Computed values

the reaction H2* + Cl* → HCl* + H* on Si-terminated tetragonal MoSi2(112) was studied in rev-vdW-DF2 (remark: not checked against measurements), where its ΔE of reaction with adsorbates at infinite separation equals 0.77 eV.